[r²SCAN] Mg2Ca3 (space group Fdd2): perceptual lightness L* = 91, redness (a*) = -1, CIELAB b* = 8, C* value in CIELAB color space = 8
[r²SCAN] Co2CeAs2 (space group I4/mmm): perceptual lightness L* = 76, redness (a*) = -2, CIELAB b* = 7, C* value in CIELAB color space = 8
[r²SCAN] Mn2Ni9Zn (space group P4/mmm): perceptual lightness L* = 82, redness (a*) = 1, CIELAB b* = 1, C* value in CIELAB color space = 2
[r²SCAN] AlB2-type Ga2Ca (space group P6/mmm): perceptual lightness L* = 77, redness (a*) = -1, CIELAB b* = 21, C* value in CIELAB color space = 21
[r²SCAN] Hf2CP (space group P63/mmc): perceptual lightness L* = 70, redness (a*) = 4, CIELAB b* = -1, C* value in CIELAB color space = 4
[r²SCAN] LiO8 (space group R-3m): perceptual lightness L* = 30, redness (a*) = -3, CIELAB b* = -17, C* value in CIELAB color space = 17
[r²SCAN] IrMg23La6 (space group Fm-3m): perceptual lightness L* = 87, redness (a*) = -1, CIELAB b* = 7, C* value in CIELAB color space = 7
[r²SCAN] Mo3Ta4 (space group C2/m): perceptual lightness L* = 79, redness (a*) = 0.00, CIELAB b* = 2, C* value in CIELAB color space = 2
[r2SCAN+U] InFeBa2O6 (space group P4/mmm): perceptual lightness L* = 52, redness (a*) = 4, CIELAB b* = -9, C* value in CIELAB color space = 10
[r²SCAN] CuMg3Si2 (space group Pnma): perceptual lightness L* = 79, redness (a*) = 2, CIELAB b* = 6, C* value in CIELAB color space = 6
[r²SCAN] SnAg5La6 (space group Immm): perceptual lightness L* = 76, redness (a*) = 4, CIELAB b* = 6, C* value in CIELAB color space = 7
[r²SCAN] Ga2Cu2YLa (space group P-3m1): perceptual lightness L* = 74, redness (a*) = 1, CIELAB b* = 6, C* value in CIELAB color space = 6
[r²SCAN] Bi2Pt2Pd7 (space group Imm2): perceptual lightness L* = 84, redness (a*) = 1, CIELAB b* = 3, C* value in CIELAB color space = 3
[r2SCAN+rVV10] Bi12Ru4Sr (space group Im-3): perceptual lightness L* = 82, redness (a*) = -1, CIELAB b* = 3, C* value in CIELAB color space = 3
[r²SCAN] Ca2Pt2Sn3 (space group C2/m): perceptual lightness L* = 79, redness (a*) = 1, CIELAB b* = 2, C* value in CIELAB color space = 2
[r²SCAN] Mg3HfNi8 (space group R3m): perceptual lightness L* = 82, redness (a*) = 0.00, CIELAB b* = 8, C* value in CIELAB color space = 8
[r²SCAN] SrCaPt2Sn4 (space group Amm2): perceptual lightness L* = 76, redness (a*) = -1, CIELAB b* = -1, C* value in CIELAB color space = 2
[r²SCAN] GaAl4 (space group I4/mmm): perceptual lightness L* = 96, redness (a*) = 0.00, CIELAB b* = -1, C* value in CIELAB color space = 1
[r²SCAN] Mo3Ta3B4 (space group Amm2): perceptual lightness L* = 77, redness (a*) = 1, CIELAB b* = -2, C* value in CIELAB color space = 2
[r²SCAN] VMnCo2 (space group Fm-3m): perceptual lightness L* = 83, redness (a*) = -1, CIELAB b* = -3, C* value in CIELAB color space = 3
[r²SCAN] NiLa3C4 (space group C2/m): perceptual lightness L* = 73, redness (a*) = 7, CIELAB b* = 11, C* value in CIELAB color space = 13
[r2SCAN+rVV10] InTe2 (space group Cmcm): perceptual lightness L* = 77, redness (a*) = -1, CIELAB b* = -1, C* value in CIELAB color space = 1
[r²SCAN] ZnRuMnNb (space group F-43m): perceptual lightness L* = 80, redness (a*) = 2, CIELAB b* = 1, C* value in CIELAB color space = 3
[r²SCAN] TaFeNi2 (space group P4/mmm): perceptual lightness L* = 82, redness (a*) = -2, CIELAB b* = 2, C* value in CIELAB color space = 3